DFT results

hybrid DFT (HSE06) predicts that neutral antisite nickel on the gallium sublattice (Ni_Ga) in La₂Ni₂Ga intermetallic (Cmmm) (30-atom cell) has an electronic density of states near the Fermi level (within about 0.4 eV) of 0.558 states/eV per atom.

MACE-MPA-0 (machine-learned potential) gives Ba₂CaAg₂S₄ (barium calcium silver sulfide) (C2/m) a ΔEf of -1.4 eV per atom.

DFT (r2SCAN) gives La₂CuMn₃Ge₄ (lanthanum copper manganese germanide) (P4̄m2) a unit-cell parameter a of 4.229 angstrom and a c-axis length of 10.91 angstrom.

DFT (r2SCAN) gives sulfur-site nitrogen (N_S) in a sheet of Ni1 S1 Se1 (25% N) an average distance from the dopant site to its 4 nearest neighbors of 2.031 angstrom.

DFT (r2SCAN) predicts that a boron-for-zinc substitution (site 2 of 3) in CdHg2Zn3S6 (P3m1) (1 in 9) (remark: doubtful) has a substitutional energy of 3.5 eV.

DFT (r2SCAN) predicts that a (110) slab of TaPtCuZn intermetallic (F4̄3m) (13.0 Å film) has an electron work function of 4.6 eV.

hybrid DFT (HSE06) predicts that Br1 Eu1 O1(101) surface (P4/nmm) (10.6 Å film) has a magnetic moment per atom of 2.0 μ_B/atom.

r2SCAN+SOC gives boron-site aluminum (Al_B) in LaNi₄B (lanthanum nickel boride) (P3̄1m) (1 in 6) an electronic density of states near the Fermi level (within about 0.4 eV) of 0.580 states/eV per atom.

rev-vdW-DF2+U gives C substituting for O (next to 3 Al and 1 Ti) in β-Al2TiO5 (Cmcm) (1 in 30) a net spin magnetic moment per cell of 1.999 Bohr magnetons and a largest on-site spin moment of 0.722 Bohr magnetons.

r2SCAN+rVV10 gives YbCoIn₅ intermetallic (P4/mmm) (remark: doubtful: the average over energy may be far from the value at the Fermi level itself, and can even change the other way) an electronic density of states near the Fermi level (within about 0.4 eV) of 1.388 states/eV per atom.

DFT-PBEsol predicts that cobalt-site nickel (Ni_Co) in Sc₃CoIn intermetallic (P6₃/mmc) (1 in 6) has an electronic density of states near the Fermi level (within about 0.4 eV) of 0.845 states/eV per atom.

r2SCAN+D3(BJ)-ATM gives Sb substituting for P (site 1 of 4) in In3GaP2As2 (R3m) (1 in 12) a theoretical largest gap near EF of 0.288 eV and a theoretical HOMO-LUMO gap of 0.288 eV.

DFT (r2SCAN) predicts that LaAuInGa₂ intermetallic (Imm2) has a volume per atom of 22 Å^3/atom.

DFT (r2SCAN) gives a (100) slab of Sc₃NiC₄ (scandium nickel carbide) (Immm) (8.5 Å film) an electron work function of 3.9 eV.

PET-OMat-S (machine-learned potential) predicts that CoRhSb₄ (cobalt rhodium antimonide) (Pc) has a shear modulus (VRH average) of 54.47 GPa, a Young's modulus (Voigt–Reuss–Hill average) of 138.6 GPa, an ω_max(Γ) of the simulation cell of 240.1 1/cm, a mixing energy relative to RhSb₂ and CoSb₂ in the P21/c structure of 8.073 meV per atom, a Voigt-Reuss-Hill Poisson ratio ν_VRH of 0.272 and a longitudinal sound velocity vl (polycrystalline) of 4.562 km s⁻¹.

DFT (r2SCAN) gives the (110) surface of RuPt8 (I4/mmm) (5.9 Å film) an electronic density of states near the Fermi level (within about 0.2 eV) of 1.505 states/eV per atom.

PET-OMAD-S (machine-learned potential) predicts that AgZnGa (I4mm) has a volume per atom of 16 Å^3/atom.

DFT (r2SCAN) gives YScSb₂ (yttrium scandium antimonide) (P3̄m1) a ΔEf of -1.2 eV per atom.

DFT-PBEsol gives molybdenum-site niobium (Nb_Mo) (site 2 of 4) in TiMo₇ intermetallic (P4/mmm) (1 in 28) a substitutional energy of -0.1 eV.

r2SCAN+SOC predicts that Sc₄Pt₂AgCu intermetallic (R3̄m) has an electronic density of states near the Fermi level (within about 0.4 eV) of 0.605 states/eV per atom.

PBE0 gives In₂SnO₅ (indium tin oxide) (Cmcm) a theoretical largest gap near EF of 3.709 eV and a theoretical HOMO-LUMO gap of 3.709 eV.

DFT-PBEsol predicts that a neutral oxygen vacancy (V_O) in Au1 O2 Po1 Rb5 (P4/mmm) (36-atom cell, from the pure elements) has a defect formation enthalpy ΔHf of 3.5 eV.

DFT (r2SCAN) predicts that Mn₄Ga₄AlIn₃ intermetallic (Imm2) (remark: not the ground state) has an electronic density of states near the Fermi level (within about 0.4 eV) of 0.492 states/eV per atom, a spin polarization ratio near the Fermi energy of -24.09 % and a largest on-site spin moment of 3.397 Bohr magnetons.

DD-r2SCANH gives lutetium-site tellurium (Te_Lu) in M'-LuTaO₄ (P2/c) (1 in 4) a theoretical largest gap near EF of 3.597 eV, a net spin magnetic moment per cell of 1 Bohr magnetons and a largest on-site spin moment of 0.464 Bohr magnetons.

hybrid DFT (HSE06) predicts that Fe substituting for Zr in ZrGeO4 (C2/c) (1 in 4) (remark: doubtful) has a theoretical largest gap near EF of 2.474 eV.

hybrid DFT (HSE06) predicts that Al4 As3 Ga1 P2(100) surface (Imm2) (7.9 Å film) has an ionisation energy of 5.9 eV.

DFT-PBEsol gives the (110) surface of Sc8AgGa2 (C2/m) (8.9 Å film) an avg. NN distance rNN of 2.754 angstrom, a film thickness (nucleus to nucleus) of 8.407 angstrom and a min. internuclear distance of 2.708 angstrom.

DFT (r2SCAN) predicts that As1 C2 Hf4 Te1(112̄0) surface (P6̄m2) (8.6 Å film) has a γ_surf of 1.9 J m-2.

r2SCAN+SOC predicts that Cu2GeSe3 (P31m) has an electronic density of states near the Fermi level (within about 0.4 eV) of 0.437 states/eV per atom.

DFT (r2SCAN) gives a (112̄0) slab of NdAlH₆ (neodymium aluminum hydride) (R3̄m) (6.3 Å film) a largest on-site spin moment of 2.906 Bohr magnetons.

rVV10 predicts that Ce substituting for Nb in 2H-NbS2 (P63/mmc) (5.56% Ce) (remark: doubtful: a reported test of magnetic order or of stability may not show what is said of it) has an electronic density of states near the Fermi level (within about 0.4 eV) of 0.701 states/eV per atom.

hybrid DFT (HSE06) predicts that Zr4Co3NiBi4 (P-43m) has a ΔEf of -0.4 eV per atom.